First-principles data

With PBEsol on r²SCAN geometries, we obtain for an extra La atom in amorphous AlN (Fermi level at mid-gap) (remark: not checked against measurements; a learned potential made the glass) a most stable charge state of 1 e.

Calculations on an O atom (bonded to 4 In at 2.09 to 2.39 Å) in In-Zn-O in the amorphous phase (In:Zn at. ratio 5:1) (quenched sample no. 2, free of defects) with HSE06 on r²SCAN geometries (remark: such values missed their lab check; a learned potential made the glass) yield a quadrupole coupling C_Q of ¹⁷O of -1.19 MHz.

Calculations on the reaction Ru(tmm)(CO)3(g) + 4 SiH2I2(g) → RuSi(s) + SiI4(g) + 2 C2H4(g) + 2 SiI2(g) + 3 CO(g) + 3 H2(g) (tmm: trimethylenemethane) with CCSD(T) with measured sublimation enthalpies and rev-vdW-DF2's formation energy of the solid yield a reaction enthalpy at 298 K of 3.12 eV.

With PBEsol, we obtain for P incorporated on the Si sublattice where C54-type TiSi<sub>2</sub>(001) coherently joins O-terminated low-quartz SiO<sub>2</sub>(0001) (one solute atom per 0.59 nm², matched at 1:1 surface cells, rotated by 0.1°, SiO<sub>2</sub> strained by -2.9% and -3.4%, with a the shortest axis and c the longest) (remark: the same calculation in r2SCAN missed its lab check; an idealized interface, with no sites tried inside the SiO2; the conductor would break within itself first; the fracture surfaces are metastable; the bare oxygen-rich face may have a lower form) a Rice-Wang change in the work of separation per solute atom (negative if embrittling) (solute on the TiSi2 fracture surface) of -0.27 eV.